In2Hf2O7 in Fd-3m, at 6 GPa | PET-OMAD-S (machine-learned potential) | V/N 12.0 Å^3/atom